Simulation summary

Formula & Space group & Case & Method & Result \\
\hline
MoTa₄NbC₆ & P3m1 & - & DFT (PBEsol) & lowest optical phonon frequency at Γ (imaginary shown as negative) 81.13 cm-1 \\
Cs₂VOF₅ & I4mm & - & DFT (r2SCAN) & lowest optical phonon frequency at Γ (imaginary shown as negative) 61.25 cm-1; average high-frequency dielectric constant 2.271; long-wavelength index of refraction (isotropic average) 1.507; signed birefringence (nε − nω) 0.030 \\
RuSi & Pnma & lattice parameters set to NiSi values & DFT (PBEsol) & lowest optical phonon frequency at Γ (imaginary shown as negative) 144.2 cm-1 \\
YAuOSe & Cmme & - & DFT (PBEsol) & lowest optical phonon frequency at Γ (imaginary shown as negative) 32.34 cm-1 \\
CdPt₂Si₂ & C2/m & - & DFT (PBEsol) & lowest optical phonon frequency at Γ (imaginary shown as negative) 60.81 cm-1 \\
RbKZnSn & P2₁/m & - & DFT-LDA & lowest optical phonon frequency at Γ (imaginary shown as negative) 47.44 cm-1 \\
Hg₃ZnSeTe₃ & Cm & - & DFT (r2SCAN) & lowest optical phonon frequency at Γ (imaginary shown as negative) 15.58 cm-1 \\
Al₂In₂PAsSb₂ & Fmm2 & +1% axial strain in the [100] direction & DFT (PBEsol) & lowest optical phonon frequency at Γ (imaginary shown as negative) 57.24 cm-1 \\